Calculated properties

## monoclinic InVO$_4$ [No. 12], S at the O position (site 1 of 5), 1 in every 32 substituted
GAM results
remark: doubtful: it includes the strain energy of another functional's geometry
substitution energy: 3.0 eV